When Sr2GaBiAs (P21/m) is calculated with r2SCAN+rVV10, the interband imaginary permittivity ε″ at 3 eV is 10 and the interband imaginary permittivity ε″ at 5 eV is 7.9.
When FrHPo (Amm2) is calculated with r2SCAN+rVV10, the interband imaginary permittivity ε″ at 3 eV is 0.20 and the interband imaginary permittivity ε″ at 5 eV is 4.0.